Computed values

[ωB97M-V//r2SCAN+rVV10] O3 adsorbate on an InP(100)-(2×2) slab ending in P dimers that each hold one H atom, coverage 0.72 per nm², intact (remark: not checked against measurements; at best metastable, as a reacted form is lower in r2SCAN+rVV10; a bond of the surface opens): electronic adsorption energy ΔE_ads, exothermic negative = -3.02 eV
[ωB97M-V/C-PCM//B3LYP-D4] hydrolytic ring opening of the silicon nitride model cluster SiF2NH(SiH2NH)3 at the Si–N bond of SiF2-NH with H3PO4 assistance in aqueous solution, 3 further explicit waters, etchant at 1 mol/L, an alternative to the lowest path found, associative path (remark: this method missed its lab check; ωB97M-V's Si-N barriers are far below those from measured etch rates): Gibbs free energy barrier at 25 °C (largest rise from the reactants or any preceding minimum) = 52.6 kJ/mol
[harmonic transition-state theory on r2SCAN+rVV10//rev-vdW-DF2] CH3CH2OH(ads) → CH3CHOH(ads) + H(ads) on Ru(0001) at a CO precoverage of 9.8 nm⁻², 1.02 nm² cell (remark: the same calculation in rev-vdW-DF2 missed its lab check on clean surfaces' barriers; the barrier may be too high, as the path starts above the reactants' lowest state; any barrier to entering the layer is left out): log10 of the reactive sticking probability at 300 °C, assuming no blocking by the layer = -4.7
[r2SCAN with semicore states] a-GaZnO (Ga:Zn = 1:5), Zn atom (bonded to 4 O at 1.95 to 2.16 Å), defect-free, quenched sample 5 (remark: such values missed their lab check; a learned potential made the glass): electric quadrupole interaction constant C_Q(⁶⁷Zn) = 27.6 MHz
[DFT (LDA)] polar Pca2₁ phase of HfO2 with 6.25 cat.% Tm and compensating vacancies on 1.56% of O sites, stress-free, one quasi-random Hf30Tm2O63 cell: mean static relative permittivity at constant strain = 21.0, low-frequency dielectric constant along [100], the long axis, at constant strain = 18.8, clamped static relative permittivity along b = 22.8, polar-axis (c) static dielectric constant, strain-clamped = 21.5
[DFT-HSE06] 4H-silicon carbide, complex of a carbon vacancy defect and vanadium substituting for silicon, 4H polytype, charge -2, spin 1/2, on the hexagonal site of C and the quasi-cubic site of Si, about Cs symmetry, nucleus: Si with 3 C at 1.92 to 1.96 Å and 1 V at 2.58 Å, 2.58 Å from the atom with the most spin, mean of 2 alike (remark: the isotropic part lacks core polarization): isotropic hyperfine constant a(²⁹Si) = 99.7 MHz, axial component b of the ²⁹Si hyperfine tensor (A∥ = a + 2b) = 5.29 MHz
[DFT-HSE06] HfO2 [Pca21], Sc on Hf's site, net spin 2 μB at charge +1 and 1 μB at charge 0 (remark: the same atoms are lower as another defect; such energies were too low in their lab check): E_em for electron capture at q = +1 (vertical, if radiative) = 4.31 eV, vertical photoionization energy for hole emission from charge state +1 = 1.78 eV
[r2SCAN + T-matrix] monoclinic ZrO2 [P21/c], In on Zr's site, charge -1 (remark: not checked against measurements; the defect's scattering is probably a little low; a charged defect's resonance can depend on the cell's size; the host's anharmonic force constants fit less well than usual): minimum resonant phonon-scattering frequency, sharp or broad, from the phase shifts δ(ω) = 8.6 THz
[DFT-r2SCAN] A-lanthanum oxide, complex of silicon substituting for lanthanum and fluorine substituting for oxygen, charge 0, at a 4-fold site of O, C1 but nearly Cs symmetry, atom: the defect's F, with 3 La and 2 O as neighbours: largest principal self-force constant with all other atoms frozen = 6.32 eV/Å², on-site force constant along the intermediate principal axis (all other atoms fixed) = 4.63 eV/Å², lowest eigenvalue of the single-atom Hessian (all other atoms frozen) = 3.23 eV/Å²
[DFT-HSE06] rhombohedral lanthanum aluminate [R-3c], erbium substituting for aluminum: emission linewidth at 300 K for electron capture by the +1 charge state = 0.72 eV
[DD-r2SCAN] beta-Si3N4 [P63/m], Mg on Si's site next to Si on N's site, in its lowest form at each charge (remark: not checked against measurements): Ω_rel at q = 0 = 6.9 Å^3
[DFT-r2SCAN] diffusion of the pair of substitutional Ru and a vacancy on Al sites along the Σ5 (210)[001] symmetric tilt grain boundary in L12 Al3Sc (remark: not checked against measurements): activation energy for migration along [001] = 1.61 eV
[r2SCAN on HSE06 geometries] gallium arsenide, complex of a gallium vacancy defect and boron substituting for gallium, charge -1, spin 1, about Cs symmetry, nucleus: B with 4 As at 2.12 to 2.16 Å, part of the defect, 2.12 Å from the atom with the most spin (remark: in a test radical the isotropic part was over 25% off the all-electron value): ¹¹B Fermi contact term A_iso = -2.70 MHz, ¹¹B anisotropic hyperfine constant b (A∥ = a + 2b) = 0.57 MHz
[RPBE//rev-vdW-DF2] reaction SiH3Cl* → SiH2Cl* + H* on Si-terminated PtSi(011) (axes b < a < c) precovered with 3.8 CH3 per nm², 1.58 nm² cell (remark: not checked against measurements): reaction energy with each species adsorbed separately = -1.22 eV
[TASK] an In vacancy near the interface of HfO2 on In-terminated InAs(001), 1.0 Å into the InAs from interface 2, the lower cation-terminated (001) face of InAs against HfO2, at a site bonded to 2 As + 2 O (remark: one site in one model; shallow levels aren't counted; the defect moves or rebonds away from this site): energetically favoured charge state with E_F at the top of the InAs valence band = 3 e, q (E_F at InAs CBM) = 1 e
[r2SCAN+rVV10] hydroxylated Al2O3(0001) of the α phase, with 15.3 bridging OH groups per nm², reaction O-H* + O-Zr(OH)3* → (O)2Zr(OH)2* + H2O (condensation; following O-H* + ZrCl4 → O-ZrCl3* + HCl and then O-ZrCl3* + H2O → O-ZrCl2(OH)* + HCl and then O-ZrCl2(OH)* + H2O → O-ZrCl(OH)2* + HCl and then O-ZrCl(OH)2* + H2O → O-Zr(OH)3* + HCl; the grafted Zr is bonded to one O and two OH of the surface), 1.37 nm² cell: highest occupied level of the slab relative to the vacuum level after the reaction and removal of any gaseous product = -6.06 eV, energy of the slab's lowest unoccupied state relative to the vacuum level after reaction and removal of any gas-phase product = -1.04 eV, net change over the step in the simulation cell's out-of-plane dipole (positive outwards, initial surface to final surface, any gas-phase product removed) = -0.12 e Å
[r2SCAN+rVV10] one-layer CuGaP2S6 sheet adopting the CuInP2S6 structure, lowest form kept from a search in a 1×2 cell, on the polar form's lattice, space group P21 (remark: not checked against measurements; only roughly relaxed, and may have returned to the polar or another known form): ΔE relative to the polar state = -48 meV per 10-atom cell, absolute potential difference between the vacua on its two sides = 0.00 V, vertical distance between the topmost and bottommost atoms = 3.51 Å
[rev-vdW-DF2] bare Al(111), ordered monolayer of the phosphonic acid C10H6F17O3P (R-PO(OH)2 → RPO3* + H2, R = 1H,1H,2H,2H-perfluorodecyl), 2.9 molecules per nm², 1 per cell: number of gauche defects in the tails = 0 per cell, average number of bonds between adsorbate and surface, N_b = 3 per molecule, average O(molecule)–Al(surface) bond distance = 1.86 Å
[r2SCAN ΔSCF] 2H-tungsten disulfide, complex of niobium substituting for tungsten and chlorine substituting for sulfur, 2H polytype, at the measured lattice, charge 0, atom: S with 2 W at 2.40 Å and 1 Nb at 2.44 Å, 2.4 Å from the defect (remark: such values missed their lab check, which had only other elements): E_B(S 2p) − E_B(S 2p, perfect crystal) = -0.29 eV, initial-state term of ΔE_B(S 2p) (defective minus perfect crystal) = -0.29 eV, core-hole screening component of the sulfur 2p XPS chemical shift vs. the defect-free crystal = 0.00 eV
[HSE06 on r2SCAN+rVV10 geometries] Hf0.75Zr0.25O2:Sc (6.25 cat%) in the monoclinic P21/c phase with compensating V_O on 1.56% of sites, stress-free, one quasi-random Hf23Zr7Sc2O63 cell (remark: not checked against measurements): computed E_g (counting any defect levels) = 5.13 eV
[harmonic transition-state theory on RPBE//rev-vdW-DF2] HCHO(ads) → HCO(ads) + H(ads) on acetylacetonate-covered Ir(111) (3.1 ligands/nm²), 1.61 nm² cell, acac: acetylacetonate (remark: the layer rearranges into a lower form than its reference; the layer has a lower arrangement that the search missed; the layer rearranges into a higher form than its reference, and a lower one may exist; the search may have missed a lower arrangement of the layer; the saddle is mainly another motion than the bond's breaking): base-10 logarithm of the per-site reverse rate constant in s⁻¹ at 300 °C and unit coverages = 9.8
[r2SCAN on HSE06 geometries] hexagonal boron nitride, complex of hydrogen in an interstitial position and magnesium substituting for boron, at the measured lattice, charge +1, spin 1/2, about C1 symmetry, nucleus: N with 2 B at 1.44 Å and 1 Mg at 2.00 Å, with the most spin (remark: in a test radical the isotropic part was over 25% off the all-electron value): ¹⁴N isotropic hyperfine coupling constant = 43.6 MHz, nitrogen-14 anisotropic hyperfine parameter (A∥ − a)/2 = 27.2 MHz
[LAK ΔSCF on r2SCAN geometries] a-InGaO (In:Ga = 1:2), Ga atom (with a share of the trapped electrons; neighbours O at 1.84, 1.92 and 1.99 Å; nearest metal In at 2.58 Å; 4.33 Å from the defect) at interstitial H (charge -1; as a hydroxyl; nearest metals Ga at 2.4 Å, In at 2.7 Å, Ga at 2.8 Å, Ga at 3.1 Å and Ga at 3.2 Å) (remark: not checked against measurements; a learned potential made the glass; metals trap two of the electrons, and in HSE06 such forms are almost never as stable as charge +1; includes a lasting rearrangement of the glass; without the cell's charged background, about 0.2 eV higher per unit of positive charge): Ga 2p core-level shift (CLS) from the mean Ga binding energy in the pristine film = -0.87 eV
[DFT-r2SCAN] Mo atom dissolved interstitially in amorphous SiBCN with 8% H content, charge +1, mean over cells (remark: the glass is a bond-switching model; an electronic state is unsure): strain energy of the amorphous host at the migration saddle point = 1.93 eV